Calculated properties

| crystal | symmetry | observed | theory | remark | result |
|---|---|---|---|---|---|
| junction between β-Al₀.₅In₀.₂₅Ga₁.₂₅O₃ and β-(AlₓGa₁₋ₓ)₂O₃ (x = 0.125) on β-AlIn₀.₅Ga₀.₅O₃(2̄01) | - | - | a dielectric-dependent hybrid + SOC | - | conduction band lineup (β-Al₀.₂₅Ga₁.₇₅O₃ measured from β-Al₀.₅In₀.₂₅Ga₁.₂₅O₃) -0.146 eV; calculated Eg(β-Al₀.₅In₀.₂₅Ga₁.₂₅O₃) 5.06 eV; calculated Eg(β-Al₀.₂₅Ga₁.₇₅O₃) 5.03 eV |
| KBr(100) (Fm3̄m) on a CuPN₂(101) (I4̄2d) substrate | - | - | r2SCAN+rVV10 with HSE06 band edges | - | valence band lineup (KBr measured from CuPN₂) -0.844 eV; conduction band lineup (KBr measured from CuPN₂) 1.38 eV |
| F-43m BeSe(110) on F-43m TaRuSb(110) | - | - | r2SCAN+rVV10 | - | interfacial work of separation 1.03 J/m2; shortest nearest-neighbor distance across the interface 2.48 Å; dipole-induced potential shift at the interface 0.398 eV |
| film of GeTe(112̄0) (R3m) on InAs(110) (F4̄3m) | - | - | r2SCAN+rVV10 | - | interfacial work of separation 0.826 J/m2; shortest nearest-neighbor distance across the interface 2.67 Å; dipole-induced potential shift at the interface 0.249 eV |
| Imma Zn2SnO4(101) [spinel (111)] on Fm-3m Ar(111), fit 2 | - | - | r2SCAN+rVV10 | - | interfacial work of separation 0.231 J/m2; shortest nearest-neighbor distance across the interface 2.93 Å; dipole-induced potential shift at the interface 0.336 eV |
| film of SrMg(110) (Pm3̄m) on Cu₂GeS₃(010) (Cc) | - | - | r2SCAN+rVV10 | this method failed a lab check: work of separation | interfacial work of separation 1.81 J/m2 |
| film of BaTe(100) (Fm3̄m) on HfZrO₄(101) (P1̄) [baddeleyite (-101)], coincidence cell 2 | - | - | r2SCAN+rVV10 | - | interfacial work of separation 0.880 J/m2; shortest nearest-neighbor distance across the interface 2.52 Å; dipole-induced potential shift at the interface -0.274 eV |
| Al(100) (Fm3̄m)/HfO₂(001) (P4₂/nmc) | - | Al on HfO2: Schottky barrier for electrons = 1.28 eV (film) | r2SCAN+rVV10 with HSE06 band edges | this method failed a lab check: a barrier's change between two metals on one substrate | n-type Schottky barrier height 1.26 eV; p-type Schottky barrier height 5.04 eV |
| W(110) on a rock salt-structured TiC(001) substrate | - | - | r2SCAN+rVV10 | - | interfacial work of separation 4.04 J/m2; W_adh (upper limit 2 × metal surface energy) 4.04 J/m2; Young's contact angle 88.1 degrees; metal–substrate distance 1.52 Å |
| Mo4FeB3 | I4/mcm | - | r2SCAN | - | ρ 8.80 g/cm³; formation energy with respect to competing phases 24 meV/atom; cohesive energy 6.11 eV per atom; total density of states (TDOS) at EF 0.47 per eV per atom |
| Sc/AlGaSb₂(001) stack | - | - | r2SCAN with HSE06 band edges | this method failed a lab check: a barrier's change between two contacts on one III–V crystal; this method failed a lab check: a barrier's change between two nitrides or other such compounds on Si or Ge | n-type Schottky barrier height 0.103 eV; p-type Schottky barrier height 0.745 eV |
| junction between β-(AlₓGa₁₋ₓ)₂O₃ (x = 0.25) and β-AlInₓGa₁₋ₓO₃ (x = 0.5) on β-Ga₂O₃(001) | - | - | a dielectric-dependent hybrid + SOC | this method failed a lab check: barrier for holes | valence band lineup (β-Al₀.₅Ga₁.₅O₃ measured from β-AlIn₀.₅Ga₀.₅O₃) -0.0376 eV |